* LiNbO3-type MgTiO3 (R3c), Cu substituting for Mg, 1 in 8: r2SCAN meta-GGA total spin magnetic moment of the cell 0.999 Bohr magnetons, maximum spin magnetic moment on a single atom 0.668 Bohr magnetons
* 2H-ScCuO2, Re_Sc, 12.5% Re: r2SCAN meta-GGA total spin magnetic moment of the cell 2.002 Bohr magnetons, maximum spin magnetic moment on a single atom 1.793 Bohr magnetons
* InGa3S4 (#160), neutral V_In, 32-atom cell: PBEsol+D3 (remark: doubtful: the moment doesn't fit the electron count, so bands are partly filled on this k-mesh) total spin magnetic moment of the cell 0.778 Bohr magnetons, maximum spin magnetic moment on a single atom 0.260 Bohr magnetons
* PdAg2F5 (#2), neutral V_F (site 3 of 3), 32-atom cell: DFT (PBEsol) total spin magnetic moment of the cell 1 Bohr magnetons, maximum spin magnetic moment on a single atom 0.363 Bohr magnetons
* AA-stacked graphite (carbon), B_C, 1 in 36: ωB97X (remark: doubtful) total spin magnetic moment of the cell 0.000 Bohr magnetons, maximum spin magnetic moment on a single atom 0.000 Bohr magnetons
* Mg3MnO4 (Cmmm), neutral Mn vacancy, 32-atom cell: PBEsol+SOC total spin magnetic moment of the cell 4.969 Bohr magnetons, maximum spin magnetic moment on a single atom 4.306 Bohr magnetons, maximum absolute local orbital moment 0.028 Bohr magnetons
* Sr3MnN3 (#63), neutral N_i, 28-atom cell: TASK total spin magnetic moment of the cell 1 Bohr magnetons, maximum spin magnetic moment on a single atom 2.138 Bohr magnetons
* W2CrSe4Te2 (#156), neutral V_Se (site 3 of 4), 36-atom cell: r²SCAN+rVV10 (remark: doubtful: the moment doesn't fit the electron count, so bands are partly filled on this k-mesh) total spin magnetic moment of the cell 10.38 Bohr magnetons, maximum spin magnetic moment on a single atom 3.020 Bohr magnetons
* MoSSe, Sb substituting for Se in a sheet, 1 in 12: r²SCAN+D3(BJ)-ATM total spin magnetic moment of the cell 1 Bohr magnetons, maximum spin magnetic moment on a single atom 0.218 Bohr magnetons
* InSiTe3 (#162), Re_Si, 16.7% Re: HSE06 hybrid DFT total spin magnetic moment of the cell 1 Bohr magnetons, maximum spin magnetic moment on a single atom 0.743 Bohr magnetons
* Zn3MoN4 (#31), O_N (site 2 of 3), 1 in 16: WC total spin magnetic moment of the cell 0.935 Bohr magnetons, maximum spin magnetic moment on a single atom 0.469 Bohr magnetons
* Rb6HgS4 (P63mc), Br substituting for S (8-fold site), 1 in 16: DD-RSH-CAM (remark: doubtful) total spin magnetic moment of the cell 1 Bohr magnetons
* CoAsO4 (#30), Sn_As, 1 in 4: mBEEF total spin magnetic moment of the cell 1 Bohr magnetons, maximum spin magnetic moment on a single atom 0.444 Bohr magnetons
* wolframite-type magnesium molybdate, Pd_Mg, 1 in 4: OFR2 total spin magnetic moment of the cell 2 Bohr magnetons, maximum spin magnetic moment on a single atom 1.180 Bohr magnetons
* AgCuO2 (#194), neutral V_Ag, 32-atom cell: HISS total spin magnetic moment of the cell 15 Bohr magnetons, maximum spin magnetic moment on a single atom 1.108 Bohr magnetons
* Zn2Si2P3As (#5), Sn_As, 1 in 4: DFT (PBEsol) (remark: doubtful) total spin magnetic moment of the cell 0.101 Bohr magnetons, maximum spin magnetic moment on a single atom 0.026 Bohr magnetons
* Fr2MgH4 (#139), neutral V_H (6-fold site), 35-atom cell: DFT (PBEsol) total spin magnetic moment of the cell 1 Bohr magnetons, maximum spin magnetic moment on a single atom 0.017 Bohr magnetons
* InAl4N5 (Imm2), neutral In vacancy, 50-atom cell: OFR2 total spin magnetic moment of the cell 3 Bohr magnetons, maximum spin magnetic moment on a single atom 0.545 Bohr magnetons
* MgMnC2O6 (#148), neutral V_Mn, 40-atom cell: PBEsol+SOC total spin magnetic moment of the cell 13 Bohr magnetons, maximum spin magnetic moment on a single atom 4.359 Bohr magnetons, maximum absolute local orbital moment 0.014 Bohr magnetons
* nickel monoxide (#166), As_O, 1 in 14: DFT (PBEsol) (remark: doubtful) total spin magnetic moment of the cell 0.037 Bohr magnetons, maximum spin magnetic moment on a single atom 1.287 Bohr magnetons
* BaTiO3 (Amm2), Na substituting for Ti, 1 in 8: r2SCAN meta-GGA total spin magnetic moment of the cell 3 Bohr magnetons, maximum spin magnetic moment on a single atom 0.278 Bohr magnetons
* MgCrGaS4 (#74), Br_S (next to 1 Cr, 2 Ga and 1 Mg), 1 in 16: DFT (PBEsol) (remark: doubtful) total spin magnetic moment of the cell 11.08 Bohr magnetons
* Zn3Mo2O9 (#11), Ga_Zn (site 3 of 3), 1 in 6: rVV10 total spin magnetic moment of the cell 0.999 Bohr magnetons, maximum spin magnetic moment on a single atom 0.391 Bohr magnetons
* Ta2VPd9 (#123), neutral N_i, 24-atom cell: HSE06 hybrid DFT (remark: not the ground state) total spin magnetic moment of the cell 3.893 Bohr magnetons, maximum spin magnetic moment on a single atom 1.641 Bohr magnetons
* α2-trititanium aluminide, Ag_Ti, 1 in 18: r2SCAN meta-GGA (remark: doubtful) total spin magnetic moment of the cell 0.006 Bohr magnetons, maximum spin magnetic moment on a single atom 0.003 Bohr magnetons
* digallium pentatelluride (#87), Ta_Ga, 1 in 8: WC (remark: doubtful: the moment doesn't fit the electron count, so bands are partly filled on this k-mesh) total spin magnetic moment of the cell 1.858 Bohr magnetons, maximum spin magnetic moment on a single atom 0.923 Bohr magnetons
* SrCaS2O8 (#164), N_O (1-fold site), 1 in 24: MS1 total spin magnetic moment of the cell 1 Bohr magnetons, maximum spin magnetic moment on a single atom 0.541 Bohr magnetons
* Fe3Al2Si3 (#2), Br_Si (6-fold site), 1 in 12: rMS-RPBEl total spin magnetic moment of the cell 1 Bohr magnetons, maximum spin magnetic moment on a single atom 1.045 Bohr magnetons
* NaTi2Cl6 (#162), neutral V_Ti, 27-atom cell: DFT (PBEsol) (remark: doubtful: it relaxed to a cell whose proportions differ from the given one's by over 8%) total spin magnetic moment of the cell 4.999 Bohr magnetons, maximum spin magnetic moment on a single atom 1.018 Bohr magnetons
* BaTiF5 (#15), neutral V_F (site 2 of 3), 42-atom cell: DFT (PBEsol) total spin magnetic moment of the cell 7 Bohr magnetons, maximum spin magnetic moment on a single atom 1.005 Bohr magnetons
* InGaAl3P5 (#8), neutral V_P (site 2 of 5), 30-atom cell: WC (remark: doubtful: the moment doesn't fit the electron count, so bands are partly filled on this k-mesh) total spin magnetic moment of the cell 0.846 Bohr magnetons, maximum spin magnetic moment on a single atom 0.183 Bohr magnetons
* Mg2Zn2S3Se (#160), In_Zn (next to 4 S), 1 in 8: DFT (PBEsol) (remark: doubtful: the moment doesn't fit the electron count, so bands are partly filled on this k-mesh) total spin magnetic moment of the cell 0.699 Bohr magnetons, maximum spin magnetic moment on a single atom 0.134 Bohr magnetons